{"formula": "aqueous cleavage of the Si-O bond of SiH(SiH3)2-OH (a cluster model of silicon) by F⁻", "case": "plus 3 explicit H2O, etchant conc. 1 M, proceeding associatively", "xc": "DLPNO-CCSD(T)/CBS//B3LYP-D4 plus ωB97M-V/SMD solvation", "remark": "this method missed its lab check; in ωB97M-V/SMD it lies below a neighboring minimum, so is no barrier from that side", "Gibbs energy of the second transition state relative to the separated reactants (Si-O breaks and 2 H transfers, 25 °C) [kJ/mol]": 90.6}
{"formula": "non-crystalline In2O3", "case": "H atom (neighbours In at 1.81 Å (which has 4 O), In at 2.27 Å (5 O); nearest O at 2.47 and 2.49 Å; H at 2.12 Å) at an O vacancy holding two H (charge 0; as two H on metals; the missing O was bonded to 4 In; nearest metals In at 2.0 Å, In at 2.2 Å, In at 2.3 Å, In at 2.4 Å and In at 3.3 Å)", "xc": "r2SCAN", "remark": "such values missed their lab check, which had only other elements; a learned potential made the glass", "quadrupole coupling C_Q of ²H [MHz]": 0.055, "field-gradient asymmetry η": 0.06}
{"formula": "gaseous CoBr(CO)", "case": "name: bromo(carbonyl)cobalt", "xc": "binary-encounter-Bethe (BEB) theory on G0W0 levels//ωB97X-D3(BJ)", "remark": "not checked against measurements", "total electron-impact ionization cross section at 10 eV [Å²]": 0.148, "total electron-impact ionization cross section at 12 eV [Å²]": 0.878, "total electron-impact ionization cross section at 15 eV [Å²]": 2.21, "total electron-impact ionization cross section at 20 eV [Å²]": 4.17, "total electron-impact ionization cross section at 30 eV [Å²]": 7.19, "total electron-impact ionization cross section at 50 eV [Å²]": 9.86}
{"formula": "α-Al2O3", "case": "Zn-Zn pair (ZnAl–ZnAl), global-minimum configuration found for each charge state", "xc": "HSEsol", "remark": "the supercell may bias an open shell's anisotropy; not checked against measurements", "lowest principal value of the elastic dipole (positive if it expands the crystal) (charge -1, Fermi level at the valence band top) [eV]": 7.5, "middle principal value of the elastic dipole (positive if it expands the crystal) (charge -1, Fermi level at the valence band top) [eV]": 17.5, "highest principal value of the elastic dipole (positive if it expands the crystal) (charge -1, Fermi level at the valence band top) [eV]": 21.3}
{"formula": "4H-SiC", "case": "F-Al pair (FC–AlSi), global-minimum configuration found for each charge state", "xc": "r2SCAN", "remark": "not checked against measurements", "transition level above valence band (+2/0) [eV]": 1.06, "pressure coefficient of the transition level's height above the valence band (+2/0) [meV/GPa]": 2, "pressure coefficient of the transition level's depth below the conduction band (+2/0) [meV/GPa]": 0}
{"formula": "alpha-quartz GeO2", "sg": "P3_121, #152", "case": "N incorporated on the O sublattice (NO), N↑ − N↓ equivalent to 2 μB at q = +1 and 1 μB at q = 0", "xc": "r2SCAN + one-dimensional multiphonon theory with HSE06 coupling", "remark": "the same atoms are lower as another defect; from an extrapolated curve; such values missed their lab check badly, and real capture can be far faster", "direct multiphonon capture cross-section at 300 K (hole capture at charge 0) [cm²]": 8.2e-16}
{"formula": "La–Y co-doped polar o-phase HfO2 (Pca2_1) with La on 3.12% and Y on 3.12% of cation sites, compensated by vacancies on 1.56% of O sites", "case": "0 GPa, Hf30LaYO63 quasirandom supercell, single configuration, single domain, 1-axis on the long axis, 3-axis on the polarization vector as defined from cubic fluorite", "xc": "HSE06", "remark": "not checked against measurements", "piezoelectric constant e33 [C/m²]": -1.36, "piezoelectric constant e31 [C/m²]": -1.72, "piezoelectric constant e32 [C/m²]": -1.52, "piezoelectric constant e15 [C/m²]": -0.30, "piezoelectric constant e24 [C/m²]": 0.48}
{"formula": "zinc-blende InP", "sg": "F-43m, #216", "case": "vacancy-O pair (VIn–OP), -2 charge state, C_3v configuration", "xc": "r2SCAN", "remark": "the cell may be too small", "mean distance from O to 3 In neighbours (for the defect's O, 64-site cell, one k-point) [Å]": 2.188, "net spin moment [μB]": 0}
{"formula": "added fluorine atom in amorphous Al60Ti40", "case": "mean across supercells, equilibrium occupancy θ = 0.5 at the most stable site, ideal F2 gas", "xc": "RPBE on rescaled r2SCAN geometries", "remark": "not checked against measurements; a learned potential made the glass", "log10 of the gas pressure in bar (25 °C)": -94.0, "log10 of the gas pressure in bar (100 °C)": -73.3, "log10 of the gas pressure in bar (400 °C)": -36.7}
{"formula": "interstitial H near the interface of amorphous HfO2 on monolayer WS2", "case": "0.4 Å into the monolayer WS2 from interface 2, bonded to 1 O at charge +1, bonded to 1 Hf at charge -1", "xc": "HSE06+D3(BJ)", "remark": "one site in one model; this method missed its lab check", "isotropic W-183 hyperfine coupling of the atom with the most spin (charge state 0) [MHz]": 36.1}
{"formula": "beta-Ga2O3", "sg": "C2/m", "case": "In on Ga's site next to Mg on Ga's site, charge +1, spin 1, on the Ga site with 6 O at a mean 2.00 Å and the Ga site with 6 O at a mean 2.00 Å, about C1 symmetry", "xc": "PBEsol on HSE06 geometries", "net spin on all the Ga atoms [electrons]": -0.03, "net spin on all the In atoms [electrons]": 0.00, "net spin on all the Mg atoms [electrons]": -0.01, "net spin on all the O atoms [electrons]": 2.03}
{"formula": "a shorted capacitor of polar (Pca21) Hf0.5Zr0.5O2 (001) between Mo(110) electrodes", "case": "8 cation planes thick, ordered alloy, bcc Mo strained to fit the film, abrupt single-domain model, polarization counted from cubic fluorite, with Sr in place of all the outermost cations and 1 O removed for each outermost cation at its top interface, at the bottom electrode", "xc": "PBEsol on r2SCAN+rVV10 geometries", "remark": "the same calculation in r2SCAN+rVV10 missed its lab check; includes any change in the interface's bonding", "change in the electron barrier on polarization switching (pointing away from the electrode minus toward it) [eV]": 0.38}
{"formula": "O_i at the Σ3 (111)[1-10] STGB in CsCl-type RhAl", "case": "most favorable interstitial site, 1 solute per 0.61 nm² of boundary", "xc": "r2SCAN", "remark": "not checked against measurements", "segregation energy from an interstitial site in bulk RhAl (negative if bound) [eV]": -1.14}
{"formula": "gaseous GeMe2", "case": "name: dimethylgermanium", "xc": "binary-encounter-Bethe (BEB) theory on G0W0 levels//ωB97X-D3(BJ)", "remark": "not checked against measurements; a structure keeps a stray imaginary mode", "electron-impact ionization rate coefficient (Maxwellian electrons, kT = 2 eV) [m³/s]": 5.9e-16, "electron-impact ionization rate coefficient (Maxwellian electrons, kT = 3 eV) [m³/s]": 3.7e-15, "electron-impact ionization rate coefficient (Maxwellian electrons, kT = 5 eV) [m³/s]": 2e-14, "electron-impact ionization rate coefficient (Maxwellian electrons, kT = 10 eV) [m³/s]": 8.8e-14}
{"formula": "breaking of the Al-As bond in a cluster model of AlAs, AlCl2(H2O)-AsH2, on reaction with OH⁻ in the aqueous phase", "case": "3 additional explicit water molecules, 1 M etchant, hydrolysis", "xc": "ωB97M-V/C-PCM//B3LYP-D4", "remark": "this method missed its lab check; in ωB97M-V/SMD it lies below a neighboring minimum, so is no barrier from that side; includes the metal's uptake of water; the metal may hold too few waters", "Gibbs energy of the second transition state relative to the separated reactants (H transfer, 25 °C) [kJ/mol]": -95.7}
{"formula": "amorphous oxide of Ga and Zn in the atomic ratio 1:5", "case": "O atom (neighbours Ga at 1.83 Å (which has 4 O), Zn at 1.91 Å (4 O), Zn at 1.94 Å (4 O)), defect-free, melt-quenched sample 5, broadened by 1 eV, energy scale aligned to the experimental peak of ZnO", "xc": "r2SCAN with half a core hole", "remark": "such values missed their lab check; a learned potential made the glass", "onset of the O K-edge absorption (where the cross-section reaches 0.25 Mb) [eV]": 531.75, "centroid of the O K-edge absorption (over 528 to 548 eV) [eV]": 539.09, "peak energy of the O K-edge absorption (1st of 3 peaks) [eV]": 533.8, "peak energy of the O K-edge absorption (2nd of 3 peaks) [eV]": 537.8, "peak energy of the O K-edge absorption (3rd of 3 peaks) [eV]": 542.8}
{"formula": "amorphous oxide of Ga and Zn in the atomic ratio 5:1", "case": "O atom (bonded to 1 Ga and 2 Zn; 2.73 Å from the defect) at interstitial H (charge -1; as H on metal; nearest metals Ga at 1.6 Å, Zn at 2.0 Å, Ga at 3.1 Å, Zn at 3.1 Å and Zn at 3.2 Å)", "xc": "LAK on r2SCAN geometries", "remark": "such values missed their lab check; a learned potential made the glass; usually not the lowest form at this charge; includes a lasting rearrangement of the glass", "quadrupole coupling C_Q of ¹⁷O [MHz]": 5.19}
{"formula": "SiMe3(NHSiMe3) adsorbed on Si(100)-(2×1), with one F on each dimer atom", "case": "undissociated, 0.85 molecules/nm²", "xc": "RPBE-D3//r2SCAN+rVV10", "remark": "not checked against measurements", "adsorption energy (negative if bound) [eV]": -0.40}
{"formula": "monoclinic HfO2", "case": "Li-Ba pair (Li_i–Ba_Hf), charge 0, spin 1/2, about C1 symmetry, nucleus: Hf with 7 O at 1.96 to 2.30 Å, 2.3 Å from the atom with the most spin", "xc": "HSE06", "remark": "this charge is never the stable one", "net spin on the atom (in its Voronoi cell) [electrons]": -0.012, "net p spin on the atom (in its PAW sphere) [electrons]": -0.001, "net d spin on the atom (in its PAW sphere) [electrons]": -0.011}
{"formula": "H-covered Si0.5Ge0.5(100) surface (2×1, 1 H on each dimer atom)", "case": "etch step (*Ge)(*Si)(*SiH)GeH + HCl(g) → (*Si)(*SiH)GeHCl + *GeH (HCl breaking the Ge-Ge back bond), bond cleavage at the Ge initially bound to H (1.54 Å), Si (2.40 Å), Si (2.46 Å) and Ge (2.44 Å), the broken bond being 2.44 Å long, 1.22 nm² cell", "xc": "HSE06-D3(BJ)//r2SCAN+rVV10", "remark": "its k-points omit Γ, so the gap may be too wide; one random arrangement of the alloy", "theoretical gap of the thin slab with its surface states (before the step) [eV]": 2.07, "highest occupied level of the slab (before the step, relative to vacuum) [eV]": -5.26, "lowest unoccupied level of the slab (before the step, relative to vacuum) [eV]": -3.19, "theoretical gap of the thin slab with its surface states (after the step, with any gaseous product gone) [eV]": 2.17, "highest occupied level of the slab (after the step, with any gaseous product gone, relative to vacuum) [eV]": -5.60, "lowest unoccupied level of the slab (after the step, with any gaseous product gone, relative to vacuum) [eV]": -3.43}
{"formula": "hydroxylated (-111) surface of monoclinic ZrO2 with 4.5 bridging OH groups per nm²", "case": "surface Zr atom (bonded to 6 O, and to Cl of the adsorbate; 1.3 Å below the adsorbate-free surface's top heavy atom) beside the adsorbed product of the step O-H* + AlMe2Cl → O-AlMeCl* + CH4, θ = 0.75 nm⁻²", "xc": "PBEsol ΔSCF on r2SCAN+rVV10 geometries", "remark": "its lab check passed, but had no case like this; the product may have lower forms; less sure for a transition metal in a compound", "core-level Zr 3d5/2 binding-energy shift (relative to the substrate's own line) [eV]": 0.38}
{"formula": "amorphous oxide of Ga and Zn in the atomic ratio 1:1", "case": "O atom (bonded to 1 Ga and 2 Zn at 1.86 to 1.96 Å), sample 8, generated by quenching, no defect introduced", "xc": "LAK on r2SCAN geometries", "remark": "such values missed their lab check; a learned potential made the glass", "quadrupole coupling C_Q of ¹⁷O [MHz]": 4.84}
{"formula": "structurally distorted (100)-oriented cubic TaN with a bare surface", "case": "O atom (bonded to C and Si) of intact adsorbed Si(OEt)4, θ = 0.65 nm⁻²", "xc": "r2SCAN+rVV10", "remark": "the thin slab distorts; the surface is metastable, as it has a lower form", "bond length O-C [Å]": 1.43, "bond length O-Si [Å]": 1.65, "height above the adsorbate-free surface's top heavy atom [Å]": 3.4}
{"formula": "IrSi", "sg": "Pnma, #62", "case": "Ir vacancy defect (VIr)", "xc": "r2SCAN + transition-state theory with r2SCAN vibrations", "remark": "this method missed its lab check on diffusion in compounds; the perfect crystal would probably distort at 0 K; a lower path may exist; the crystal distorts easily, so it may depend on the cell", "log10 of the defect's own diffusion coefficient in cm²/s at 300 °C (along a)": -27.8}
{"formula": "amorphous oxide of In and Zn in the atomic ratio 2:1", "case": "Zn atom (bonded to 5 O; 3.63 Å from the defect) at an O vacancy (charge +2; the missing O was bonded to 4 In; nearest metals In at 2.4 Å, In at 2.4 Å, In at 2.7 Å, In at 2.9 Å and Zn at 3.6 Å)", "xc": "r2SCAN", "remark": "not checked against measurements; a learned potential made the glass; without the cell's charged background, about 0.2 eV higher per unit of positive charge; with the core hole its sign may differ", "initial-state Zn 1s binding-energy shift (relative to its element's mean in the defect-free film) [eV]": 0.10, "initial-state Zn 1s binding-energy shift (relative to the same atom without the defect) [eV]": 0.10}
{"formula": "an O vacancy near the interface of HfO2/SiO2 on Si(110)", "case": "0.5 Å into the amorphous SiO2 from interface 1, the upper (110) face of Si against SiO2, total charge 0, reaction: Si-Si + H2O → Si-OH + H-Si", "xc": "r2SCAN", "remark": "one path at one site in one model; not checked against measurements", "reaction energy (final less initial state) [eV]": -0.66}
{"formula": "ruthenium at the coincidence-lattice interface between the (110) face of Mo and the (0001) face of Ti", "case": "15:14 surface-cell matching with a 0.4° twist, titanium strained in plane by 1.4% and -0.6%, one interstitial solute per 1.05 nm² at its most stable site", "xc": "r2SCAN", "remark": "not checked against measurements; an idealized interface, with no sites tried inside the Ti; the partner has distorted; may depend strongly on the coverage", "segregation energy from a substitutional site in bulk Mo (negative if bound) [eV]": -2.52}
{"formula": "α-quartz SiO2", "sg": "P3_221, #154", "case": "Ge-C pair (GeSi–CO), global-minimum configuration found for each charge state", "xc": "HSE06", "remark": "the supercell may bias an open shell's anisotropy; not checked against measurements", "change in formation energy at a hydrostatic volume change of -1.5% (charge 0) [meV]": 44, "change in formation energy at a hydrostatic volume change of +1.5% (charge 0) [meV]": -41, "change in formation energy at -2% biaxial strain in the (001) plane (charge 0) [meV]": 110, "change in formation energy at +2% biaxial strain in the (001) plane (charge 0) [meV]": -99, "change in formation energy at -1% strain under uniaxial stress along [100] in the most favourable orientation (charge 0) [meV]": 6, "change in formation energy at +1% strain under uniaxial stress along [100] in the most favourable orientation (charge 0) [meV]": -58}
{"formula": "amorphous In-Zn oxide (In:Zn = 1:2)", "case": "O atom (bonded to 1 In and 3 Zn at 1.96 to 2.06 Å), defect-free, quenched sample 4", "xc": "r2SCAN with semicore states", "remark": "such values missed their lab check; a learned potential made the glass; the sign means little, as η is near 1", "quadrupole coupling C_Q of ¹⁷O [MHz]": -2.20}
{"formula": "reaction Mo(acac)3* + O* → Mo(acac)2* + CH3C(O)2CHC(CH3)O* on Mo(110) precovered with 6.8 O per nm²", "case": "1.75 nm² cell, acac: acetylacetonate", "xc": "rev-vdW-DF2", "remark": "a lower path, on which other bonds change too, may exist", "Mo-O distance in the transition state (breaking bond) [Å]": 2.84, "C-O distance in the transition state (forming bond) [Å]": 1.46, "magnitude of the transition state's imaginary frequency (rigid slab) [cm-1]": 86, "net Bader charge on the adsorbate in the transition state [e]": -2.45, "zero-point correction to the forward barrier [eV]": -0.01}
{"formula": "β-Si3N4(0001) with surface group densities of 6.0 nm⁻² for NH2 and 6.0 nm⁻² for NH", "case": "etch step (*N)2(*NH)HfF + HF(g) + H2O(g) → (*N)2HfF2···*NH2 + H2O(g) (HF adding across the Hf-N back bond (to *NH), with H2O as the proton's relay; Hf in place of the reacting Si atom; the site also has a dative bond to *NH), periodic slab with a lateral area of 1.50 nm²", "xc": "r2SCAN+rVV10", "remark": "not checked against measurements", "co-adsorption energy of both molecules before reaction (negative if bound) [eV]": -1.64}
{"formula": "In2O3(001) (bixbyite, Ia-3) with an amorphous Al2O3 overlayer", "case": "O atom (bonded to 4 Al at 1.85 to 2.11 Å; 4.6 Å from the defect's centre; 5.1 Å into the amorphous Al2O3 from the interface) at an O vacancy (charge 0; 1.9 Å into the amorphous Al2O3 from the interface) in a stack", "xc": "r2SCAN ΔSCF on HSE06 geometries", "remark": "atoms' shifts narrowly missed their lab check; one small model of the interface", "core-level O 1s binding-energy shift (relative to the same atom without the defect) [eV]": 0.90}